| Crystal | Space group | Case | Theory | Theoretical band-gap energy [eV] |
|---|---|---|---|---|
| full-Heusler TaFe2Al | Fm-3m | at 8 GPa | LC-ωPBE | 6.43 |
| ZrSn2C3 | Imm2 | - | r2SCAN | 1.42 |
| Cr3MoRu2 | R-3m | - | HSE12s | 0.00 |
| ScLu2TaO7 | Cmcm | - | HSE06 | 4.68 |
| Hg2MnZnS2Se2 | P1 | -1.5% biaxial strain in the (001) plane | HSE06 | 1.43 |
| SrTi2Ir3 | P4/mmm | on the lattice of LaTi2Ir3 | r2SCAN | 0.00 |
| ordered LiIn0.5Ga0.5Se2 | I-4 | +1% uniaxial strain along [001] | HSE06 | 2.85 |
| Nb5Hf | C2/m | -1.5% uniaxial strain along [100] | r2SCAN | 0.00 |
| AgAuBr2Cl2 | P-1 | -1.5% biaxial strain in the (001) plane | TASK | 0.63 |
| YScInN3 | I4mm | +1.6% biaxial strain in the (001) plane, other dimensions held | HLE17 | 1.13 |
| TaVSn2 | I4mm | at 3 GPa | HSE06 | 0.00 |
| Ag2Cu2TiSe4 | I-42m | - | PBEsol | 1.18 |